Computed values

With DFT-r2SCAN, we obtain for S_O in monoclinic hafnium oxide in No. 14 (net charge +4, at the O lattice position having 3 Hf atoms 2.04 to 2.14 Å away) (remark: such values missed their lab check, which had only other elements; metastable, as the same atoms form a lower defect; the frozen core may make Hf's shifts 10 to 20% too large) a defect-induced change in the 4f binding energy of one hafnium atom 2.2 Å from the center of the defect (initial-state model, relative to the perfect crystal) of 0.84 eV, a defect-induced change in the 4f binding energy of one hafnium atom 2.6 Å from the center of the defect (initial-state model, relative to the perfect crystal) of 1.01 eV, a defect-induced change in the 4f binding energy of one hafnium atom 2.7 Å from the center of the defect (initial-state model, relative to the perfect crystal) of 0.93 eV, a defect-induced change in the 4f binding energy of one hafnium atom 3.1 Å from the center of the defect (initial-state model, relative to the perfect crystal) of 0.95 eV and a defect-induced change in the 4f binding energy of one hafnium atom 3.8 Å from the center of the defect (initial-state model, relative to the perfect crystal) of 1.14 eV.